| crystal | symmetry | method | remark | result | experimental value |
|---|---|---|---|---|---|
| rhombohedral K3Ag3Sb2 | R-3m | PBEsol | doubtful: two programs disagree under PBEsol | isotropic Poisson ratio (VRH) 0.287; speed of sound (shear waves, polycrystal) 1.525 km/s; Debye temperature (elastic) 163.1 K | - |
| cubic MgLu3N | Pm-3m | PBEsol | - | isotropic Poisson ratio (VRH) 0.247; longitudinal sound velocity v_l (polycrystalline) 4.108 km/s; speed of sound (shear waves, polycrystal) 2.381 km/s; Debye temperature (elastic) 286.9 K | - |
| orthorhombic WGa3 | Pmm2 | PBEsol | - | isotropic Poisson ratio (VRH) 0.339; longitudinal sound velocity v_l (polycrystalline) 4.498 km/s; speed of sound (shear waves, polycrystal) 2.223 km/s; Debye temperature (elastic) 299.3 K | - |
| cubic ScCoPdIn | F-43m | PBEsol | - | isotropic Poisson ratio (VRH) 0.332; longitudinal sound velocity v_l (polycrystalline) 4.864 km/s; speed of sound (shear waves, polycrystal) 2.440 km/s; Debye temperature (elastic) 324.4 K | - |
| Ti3W5 | Im-3m | r²SCAN | - | isotropic Poisson ratio (VRH) 0.378; longitudinal sound velocity v_l (polycrystalline) 4.727 km/s; speed of sound (shear waves, polycrystal) 2.092 km/s; Debye temperature (elastic) 279.7 K | - |
| CsCl-type TiRu | - | PET-OMAD-S (machine-learned potential) | - | isotropic Poisson ratio (VRH) 0.286; longitudinal sound velocity v_l (polycrystalline) 6.260 km/s; speed of sound (shear waves, polycrystal) 3.429 km/s; Debye temperature (elastic) 471.1 K | - |
| ZrNi3B | Pm-3m | GAM | - | isotropic Poisson ratio (VRH) 0.345; longitudinal sound velocity v_l (polycrystalline) 5.993 km/s; speed of sound (shear waves, polycrystal) 2.913 km/s; Debye temperature (elastic) 425.4 K | - |
| cubic Tl2SBr6 | Fm-3m | PBEsol | - | isotropic Poisson ratio (VRH) 0.303; longitudinal sound velocity v_l (polycrystalline) 2.386 km/s; speed of sound (shear waves, polycrystal) 1.268 km/s; Debye temperature (elastic) 138.3 K | - |
| orthorhombic Ti2RuAl | Immm | PBEsol | - | isotropic Poisson ratio (VRH) 0.298; longitudinal sound velocity v_l (polycrystalline) 6.418 km/s; speed of sound (shear waves, polycrystal) 3.442 km/s; Debye temperature (elastic) 464.9 K | - |
| VNi2 | Cmcm | PBEsol | - | isotropic Poisson ratio (VRH) 0.328; longitudinal sound velocity v_l (polycrystalline) 6.475 km/s; speed of sound (shear waves, polycrystal) 3.279 km/s; Debye temperature (elastic) 490.8 K | - |
| cubic WSi | P2_13 | PBEsol | - | isotropic Poisson ratio (VRH) 0.259; longitudinal sound velocity v_l (polycrystalline) 6.000 km/s; speed of sound (shear waves, polycrystal) 3.424 km/s; Debye temperature (elastic) 467.3 K | - |
| rocksalt lanthanum antimonide | Fm-3m | PBEsol | - | isotropic Poisson ratio (VRH) 0.269; longitudinal sound velocity v_l (polycrystalline) 3.929 km/s; speed of sound (shear waves, polycrystal) 2.209 km/s; Debye temperature (elastic) 226.9 K | Debye temperature = 211 K |
| zinc-blende SiGe | F-43m | PBEsol | - | isotropic Poisson ratio (VRH) 0.214; Vickers hardness (empirical model) 8.655 GPa; longitudinal sound velocity v_l (polycrystalline) 6.323 km/s; speed of sound (shear waves, polycrystal) 3.815 km/s; Debye temperature (elastic) 453.5 K | - |
| cubic TaIrSi | F-43m | WC | - | isotropic Poisson ratio (VRH) 0.329; longitudinal sound velocity v_l (polycrystalline) 5.149 km/s; speed of sound (shear waves, polycrystal) 2.599 km/s; Debye temperature (elastic) 336.2 K | - |
| monoclinic RuNiSi2 | Cm | PBEsol | - | isotropic Poisson ratio (VRH) 0.302; longitudinal sound velocity v_l (polycrystalline) 6.974 km/s; speed of sound (shear waves, polycrystal) 3.717 km/s; Debye temperature (elastic) 541.0 K | - |
| rhombohedral Li4HgP2 | R-3m | PBEsol | doubtful: two programs disagree under PBEsol | isotropic Poisson ratio (VRH) 0.346 | - |
| orthorhombic La2AuSi | Amm2 | PBEsol | - | isotropic Poisson ratio (VRH) 0.330; longitudinal sound velocity v_l (polycrystalline) 3.506 km/s; speed of sound (shear waves, polycrystal) 1.768 km/s; Debye temperature (elastic) 199.3 K | - |
| cubic Nb6IrAl | Pm-3 | PBEsol | - | isotropic Poisson ratio (VRH) 0.299; longitudinal sound velocity v_l (polycrystalline) 5.873 km/s; speed of sound (shear waves, polycrystal) 3.144 km/s; Debye temperature (elastic) 408.2 K | - |
| cubic Y3GaN | Pm-3m | HSE06 | - | isotropic Poisson ratio (VRH) 0.193; longitudinal sound velocity v_l (polycrystalline) 5.926 km/s; speed of sound (shear waves, polycrystal) 3.656 km/s; Debye temperature (elastic) 433.9 K | - |
| orthorhombic MgCuPdAu | Pmmm | PBEsol | - | isotropic Poisson ratio (VRH) 0.315; longitudinal sound velocity v_l (polycrystalline) 4.429 km/s; speed of sound (shear waves, polycrystal) 2.301 km/s; Debye temperature (elastic) 313.4 K | - |
| LiBC4As4 | P-43m | B3LYP | - | isotropic Poisson ratio (VRH) 0.415; longitudinal sound velocity v_l (polycrystalline) 2.566 km/s; speed of sound (shear waves, polycrystal) 0.980 km/s; Debye temperature (elastic) 104.3 K | - |
| double perovskite Ba2YSbO6 | Fm-3m | PBEsol | - | isotropic Poisson ratio (VRH) 0.256; longitudinal sound velocity v_l (polycrystalline) 6.245 km/s; speed of sound (shear waves, polycrystal) 3.576 km/s; Debye temperature (elastic) 481.6 K | - |
| cubic Ba2RhVO6 | Fm-3m | r²SCAN | - | isotropic Poisson ratio (VRH) 0.276; longitudinal sound velocity v_l (polycrystalline) 6.606 km/s; speed of sound (shear waves, polycrystal) 3.674 km/s; Debye temperature (elastic) 525.5 K | - |
| cubic CaCu4Tl | F-43m | HSE06 | - | isotropic Poisson ratio (VRH) 0.311; longitudinal sound velocity v_l (polycrystalline) 3.781 km/s; speed of sound (shear waves, polycrystal) 1.981 km/s; Debye temperature (elastic) 259.8 K | - |
| cubic Ni4GaGe3 | Im-3m | PBEsol | - | isotropic Poisson ratio (VRH) 0.425; longitudinal sound velocity v_l (polycrystalline) 4.648 km/s; speed of sound (shear waves, polycrystal) 1.680 km/s; Debye temperature (elastic) 245.8 K | - |
| cubic TiPdSi | F-43m | PBEsol | - | isotropic Poisson ratio (VRH) 0.327; longitudinal sound velocity v_l (polycrystalline) 6.279 km/s; speed of sound (shear waves, polycrystal) 3.184 km/s; Debye temperature (elastic) 418.7 K | - |
| cubic La3GaC | Pm-3m | r²SCAN | - | isotropic Poisson ratio (VRH) 0.232; longitudinal sound velocity v_l (polycrystalline) 4.299 km/s; speed of sound (shear waves, polycrystal) 2.538 km/s; Debye temperature (elastic) 276.1 K | - |
| NaCl-type scandium arsenide | - | PBEsol | - | isotropic Poisson ratio (VRH) 0.246; longitudinal sound velocity v_l (polycrystalline) 5.798 km/s; speed of sound (shear waves, polycrystal) 3.367 km/s; Debye temperature (elastic) 410.6 K | - |
| tetragonal LuScTi4Co6 | I4/mmm | PBEsol | - | isotropic Poisson ratio (VRH) 0.348; longitudinal sound velocity v_l (polycrystalline) 5.343 km/s; speed of sound (shear waves, polycrystal) 2.580 km/s; Debye temperature (elastic) 361.6 K | - |
| cubic V6WSi | Pm-3 | PBEsol | - | isotropic Poisson ratio (VRH) 0.321; longitudinal sound velocity v_l (polycrystalline) 6.356 km/s; speed of sound (shear waves, polycrystal) 3.261 km/s; Debye temperature (elastic) 460.0 K | - |
| cubic MoWV4 | F-43m | HSE06 | - | isotropic Poisson ratio (VRH) 0.334; longitudinal sound velocity v_l (polycrystalline) 6.256 km/s; speed of sound (shear waves, polycrystal) 3.122 km/s; Debye temperature (elastic) 433.6 K | - |
| cubic NbRu2 | Fd-3m | SG4 | - | isotropic Poisson ratio (VRH) 0.324; longitudinal sound velocity v_l (polycrystalline) 6.345 km/s; speed of sound (shear waves, polycrystal) 3.238 km/s; Debye temperature (elastic) 436.6 K | - |